First-principles data

We ran r2SCAN on migration of the Ge interstitial in cubic O3Y2 (path: the lowest for long-range travel, charge 0) (remark: a rival form or path lies close; it may have changed its form; not checked against measurements) and found that its migration energy at +2% biaxial strain in the (001) plane for the most favorable orientation is 0.656 eV.